Simulation summary

| Compound | Space group | Case | Functional | Volume [Å³ per atom] |
|---|---|---|---|---|
| LaPd2Sn2 | P4/nmm | - | DFT-r2SCAN | 22.8 |
| KCuTiSe3 | Cmc21 | - | DFT-r2SCAN | 23.7 |
| HgPtO2 | P21/c | no spin | r²SCAN+D4 | 14.8 |
| LiBe(SO4)F | No. 5 | - | DFT-HSE06 | 11.5 |